First-principles data

A Zn atom (bonded to 5 O; 3.83 Å from the defect) at an O vacancy holding one H (charge +1; as H on metal; the missing O was bonded to 2 Ga and 1 Zn; nearest metals Ga at 1.8 Å, Zn at 2.1 Å, Ga at 2.8 Å, Zn at 2.9 Å and Ga at 3.2 Å) in amorphous Ga-Zn mixed oxide with a molar Ga-to-Zn ratio of 1:1 was studied in HSE06 on r2SCAN geometries (remark: such values missed their lab check; a learned potential made the glass; the sign means little, as η is near 1), where its electric quadrupole interaction constant C_Q(⁶⁷Zn) equals -19.8 MHz.